Computed values

compound & symmetry & system & method & remark & result \\
\hline
wurtzite CdSe & P63mc & vanadium (V, which isn't a vacancy) on Cd's site & r2SCAN+rVV10 & - & unpaired-electron count n_unp at a net charge of +1 2; unpaired-electron count n_unp at a net charge of 0 3; m_loc(V), q = +1, PAW-sphere projection 1.91 μ_B; m_loc(V), q = 0, PAW-sphere projection 2.50 μ_B \\
zinc-blende AlAs & - & Mn_{i} & r²SCAN & a lower state may be missing & unpaired-electron count n_unp at a net charge of +2 5; unpaired-electron count n_unp at a net charge of +1 4; unpaired-electron count n_unp at a net charge of 0 3; m_loc(Mn), q = +2, PAW-sphere projection 4.07 μ_B; m_loc(Mn), q = +1, PAW-sphere projection 3.60 μ_B; m_loc(Mn), q = 0, PAW-sphere projection 3.25 μ_B \\
normal spinel Al2MgO4 & - & Hf_{Mg} & r²SCAN & the spin is unsure & unpaired-electron count n_unp at a net charge of -1 1; m_loc(Hf), q = -1, PAW-sphere projection 0.34 μ_B \\
cubic Al3GaP4 & #215 & C_{i}, an ordered alloy & r²SCAN & the spin is unsure; a lower state may be missing & unpaired-electron count n_unp at a net charge of +2 0.0; unpaired-electron count n_unp at a net charge of +1 1; unpaired-electron count n_unp at a net charge of 0 2; unpaired-electron count n_unp at a net charge of -1 1; unpaired-electron count n_unp at a net charge of -2 0.0; m_loc(C), q = +1, PAW-sphere projection 0.29 μ_B \\
cubic AlIn3As4 & #215 & Nb_{In}, an ordered alloy & r2SCAN+rVV10 & the spin is unsure & unpaired-electron count n_unp at a net charge of +2 0.0; unpaired-electron count n_unp at a net charge of +1 1; unpaired-electron count n_unp at a net charge of 0 2; m_loc(Nb), q = +1, PAW-sphere projection 0.76 μ_B; m_loc(Nb), q = 0, PAW-sphere projection 1.34 μ_B \\
alpha-Bi2Se3 & - & Ag_{Bi} & r2SCAN+rVV10 & the spin is unsure & unpaired-electron count n_unp at a net charge of -1 1; unpaired-electron count n_unp at a net charge of -2 0.0; m_loc(Ag), q = -1, PAW-sphere projection 0.17 μ_B \\
B20 RuSi & - & Pt_{i} & r²SCAN & the spin is unsure; a lower state may be missing & unpaired-electron count n_unp at a net charge of +1 1; unpaired-electron count n_unp at a net charge of -1 1; unpaired-electron count n_unp at a net charge of -2 0.0; m_loc(Pt), q = +1, PAW-sphere projection 0.03 μ_B; m_loc(Pt), q = -1, PAW-sphere projection 0.00 μ_B \\
tetragonal ZnMgSe2 & #115 & Au_{Zn}, an ordered alloy & r2SCAN+rVV10 & the spin is unsure & unpaired-electron count n_unp at a net charge of +1 2; unpaired-electron count n_unp at a net charge of 0 1; unpaired-electron count n_unp at a net charge of -1 0.0; m_loc(Au), q = +1, PAW-sphere projection 0.39 μ_B; m_loc(Au), q = 0, PAW-sphere projection 0.26 μ_B \\